With r2SCAN, we obtain for a neutral vacancy on the arsenic sublattice (VAs) in pyrite-type palladium diarsenide (24-atom cell, Pd-rich) (remark: doubtful: it includes the strain energy of another functional's geometry) an energy of formation of 1.32 eV. With HSE06@PBE, we obtain for the (100) surface of ZnO (P42/mnm) (11.2 Å film) a theoretical E_g of 2.65 eV. Experiment gives bulk ZnO (P63mc) a band gap of 3.35 eV (300 K).